crystal & space group & case & functional & remark & result \\
\hline
amorphous GeSe2 with one added Mo atom & - & defect charge 0, energetically preferred site of each cell, arithmetic mean over cells & HSE06 on r2SCAN geometries & not checked against measurements; a learned potential made the glass; the guest binds to a flaw of the glass in some cells; the glass settled further in some cells & incorporation energy relative to an isolated Mo atom -5.31 eV \\
low-density SiO2 glass & - & one HF molecule, guest in the most stable position of one cell, its centre 2.63 Å from the nearest atom of the empty glass, nearest guest–host pair H–O at 1.71 Å & r2SCAN on r2SCAN+rVV10 geometries & not checked against measurements; the glass is a bond-switching model & incorporation energy E_inc (free-gas reference, negative means bound) -0.36 eV \\
amorphous hydrogenated silicon carbonitride (a-SiCN:H) containing 21 at.% hydrogen (Si46N32C26H28 model) & - & one Cl2 molecule, guest in the most stable position of one cell, its centre 1.57 Å from the nearest atom of the empty glass, nearest guest–host pair Cl–N at 2.03 Å & r2SCAN on r2SCAN+rVV10 geometries & not checked against measurements; the glass is a bond-switching model; for the intact gas, which may also react with the glass; the gas is partly an ion, which semilocal DFT favours & incorporation energy E_inc (free-gas reference, negative means bound) 2.09 eV \\
Mo & Im-3m & Nb on Mo's site & RPBE on r2SCAN geometries & not checked against measurements & solution energy of Nb relative to bulk Nb -0.37 eV \\
additional copper atom in an amorphous SiOCN matrix containing 11% hydrogen & - & charge +2, Fermi level at the gap centre, ⟨lowest-energy site⟩ averaged over the simulation cells & DD-PBE0 on r2SCAN geometries & not checked against measurements; the glass is a bond-switching model & incorporation energy relative to an isolated Cu atom 0.93 eV \\
CoSi2 & Fm-3m & Ag on Co's site, rich limits set by the pure elements or spontaneous vacancies, ignoring other compounds & r2SCAN & not checked against measurements & Ag impurity formation energy in the Co-rich limit, referenced to bulk Ag 2.85 eV; Ag impurity formation energy in the Si-rich limit, referenced to bulk Ag 1.62 eV \\
tungsten monocarbide & P-6m2 & Ni_W defect, rich limits from the elemental reference phases or the onset of spontaneous vacancy formation, neglecting secondary compound phases & optB86b-vdW on r2SCAN geometries & not checked against measurements & Ni impurity formation energy in the W-rich limit, referenced to bulk Ni 3.41 eV; Ni impurity formation energy in the C-rich limit, referenced to bulk Ni 2.92 eV \\
molybdenum hemicarbide & Pbcn & Cu_Mo defect, rich limits from the elemental reference phases or the onset of spontaneous vacancy formation, neglecting secondary compound phases & r2SCAN & not checked against measurements & Cu impurity formation energy in the Mo-rich limit, referenced to bulk Cu 1.65 eV; Cu impurity formation energy in the C-rich limit, referenced to bulk Cu 1.39 eV \\
amorphous La2Si2O7 with one added Na atom & - & charge +1, Fermi level at the gap centre, ⟨lowest-energy site⟩ averaged over the simulation cells & r2SCAN+rVV10 on r2SCAN geometries & not checked against measurements; a learned potential made the glass & solution energy referenced to bulk Na -2.03 eV; incorporation energy relative to an isolated Na atom -3.17 eV \\
trimolybdenum silicide & Pm-3n & H trapped at a vacancy of Si, hydrogen absorbed from gaseous H2 at a site bordered by 3 Mo, counting the cost of creating the vacancy by moving one Si to its elemental phase & RPBE on rescaled r2SCAN geometries & not checked against measurements & dissolution energy neglecting zero-point vibrations 3.33 eV; solution energy including r2SCAN zero-point energy 3.36 eV \\
Pd & Fm-3m & interstitial H, most stable site with zero-point energy, H next to 6 Pd, H taken from H2 gas & r2SCAN & run without spin, though r2SCAN would give the crystal moments & solution energy E_sol including zero-point energy -0.17 eV \\
interstitial La solute atom in hydrogenated amorphous silicon carbonitride SiCN:H (39% H) & - & charge +1, Fermi level at the gap centre, ⟨lowest-energy site⟩ averaged over the simulation cells & r2SCAN+rVV10 on r2SCAN geometries & not checked against measurements; the glass is a bond-switching model & solution energy referenced to bulk La -1.07 eV; incorporation energy relative to an isolated La atom -5.29 eV \\
WSi2 & I4/mmm & La on W's site & r2SCAN & not checked against measurements; may not be converged with the cell's size & solution energy of La relative to bulk La and bulk W 6.61 eV \\
one extra K atom in porous carbon-doped silicon oxide (SiCOH) with two methyl groups for each three Si & - & defect charge 0, energetically preferred site of each cell, arithmetic mean over cells & PBEsol on r2SCAN geometries & not checked against measurements; the glass is a bond-switching model; charge or spin leaves the guest in some cells & solution energy referenced to bulk K 0.50 eV; incorporation energy relative to an isolated K atom -0.43 eV \\
amorphous GeO2 with one added Mo atom & - & defect charge 0, energetically preferred site of each cell, arithmetic mean over cells & r2SCAN+rVV10 on r2SCAN geometries & not checked against measurements; a learned potential made the glass & solution energy referenced to bulk Mo 0.22 eV; incorporation energy relative to an isolated Mo atom -5.76 eV \\
an extra Cu atom in amorphous AlN & - & charge +1, Fermi level at mid-gap, mean over cells' lowest sites & r2SCAN+rVV10 on r2SCAN geometries & not checked against measurements; a learned potential made the glass & solution energy referenced to bulk Cu 1.01 eV; incorporation energy relative to an isolated Cu atom -3.13 eV \\